Simulation summary

| compound | space group | functional | enthalpy of formation [eV per atom] |
|---|---|---|---|
| Ge5HfN8 | I-4 | PET-MAD-S 1.6 (machine-learned potential) | -0.3 |